At the r2SCAN level, an O atom (bonded to 1 In and 2 Zn at 1.88 to 2.07 Å) in amorphous mixed oxide of indium, gallium and zinc in the atomic proportions 4:1:1 (quenched, defect-free, sample ID 7) (remark: such values missed their lab check; a learned potential made the glass) shows a C_Q(¹⁷O) of 5.30 MHz and a η_Q of 0.07.

According to r2SCAN, an O atom (bonded to 3 In and 1 Zn at 2.02 to 2.15 Å) in amorphous mixed oxide of indium, gallium and zinc in the atomic proportions 3:1:1 (quenched, defect-free, sample ID 6) (remark: such values missed their lab check; a learned potential made the glass) has a C_Q(¹⁷O) of -1.73 MHz and a η_Q of 0.82.

According to r2SCAN, an O atom (bonded to 1 Ga and 3 Zn; 3.06 Å from the defect) at an O vacancy (charge +2; the missing O was bonded to 1 Ga and 2 Zn; nearest metals Zn at 1.7 Å, Ga at 2.6 Å, Zn at 3.1 Å, Zn at 3.2 Å and Ga at 3.3 Å) in amorphous Ga-Zn-O with Ga:Zn = 1:2 (remark: such values missed their lab check; a learned potential made the glass; the sign means little, as η is near 1) has a C_Q(¹⁷O) of -2.33 MHz and a η_Q of 0.90.

According to HSE06 on r²SCAN geometries, an O atom (bonded to 1 In and 3 Zn; 3.94 Å from the defect) at interstitial H (charge -1; as a hydroxyl; nearest metals Zn at 2.5 Å, Zn at 2.6 Å, Zn at 2.7 Å, Zn at 2.7 Å and Zn at 2.8 Å) in amorphous In-Zn-O with In:Zn = 1:3 (remark: such values missed their lab check; a learned potential made the glass; it may ionize in a larger cell; metals trap two of the electrons, and in HSE06 such forms are almost never as stable as charge +1; includes a lasting rearrangement of the glass) has a C_Q(¹⁷O) of -1.47 MHz.

At the r2SCAN level, an O atom (bonded to 2 Ga and 1 Zn; 2.78 Å from the defect) at an O vacancy holding one H (charge -1; as H on metal; the missing O was bonded to 3 Ga; nearest metals Ga at 1.8 Å, Ga at 1.8 Å, Ga at 2.5 Å, Ga at 3.4 Å and Ga at 3.7 Å) in amorphous Ga-Zn-O with Ga:Zn = 5:1 (remark: such values missed their lab check; a learned potential made the glass; metals trap two of the electrons) shows a C_Q(¹⁷O) of 6.22 MHz and a η_Q of 0.43.

At the HSE06 on r²SCAN geometries level, an O atom (bonded to 3 In and 1 Zn; 2.99 Å from the defect) at interstitial H (charge -1; as a hydroxyl; nearest metals In at 2.6 Å, In at 2.6 Å, In at 2.8 Å, In at 2.9 Å and Zn at 2.9 Å) in amorphous mixed oxide of indium, gallium and zinc in the atomic proportions 10:1:1 (remark: such values missed their lab check; a learned potential made the glass; metals trap two of the electrons, and in HSE06 such forms are almost never as stable as charge +1; includes a lasting rearrangement of the glass) shows a C_Q(¹⁷O) of -2.72 MHz.

According to r2SCAN, an O atom (bonded to 2 In and 2 Zn; 3.01 Å from the defect) at an O vacancy (charge +2; the missing O was bonded to 1 In, 1 Ga and 2 Zn; nearest metals Ga at 2.1 Å, Zn at 2.4 Å, In at 2.6 Å, Zn at 2.8 Å and In at 3.1 Å) in amorphous mixed oxide of indium, gallium and zinc in the atomic proportions 2:1:2 (remark: such values missed their lab check; a learned potential made the glass; includes a lasting rearrangement of the glass) has a C_Q(¹⁷O) of 2.17 MHz and a η_Q of 0.39.

At the LAK on r²SCAN geometries level, an O atom (bonded to 1 Ga and 2 Zn; 2.58 Å from the defect) at an O vacancy holding two H (charge 0; as two H on metals; the missing O was bonded to 3 Ga; nearest metals Ga at 1.8 Å, Ga at 2.1 Å, Ga at 2.2 Å, Zn at 3.4 Å and Ga at 3.5 Å) in amorphous Ga-Zn-O with Ga:Zn = 2:1 (remark: such values missed their lab check; a learned potential made the glass) shows a C_Q(¹⁷O) of 5.19 MHz.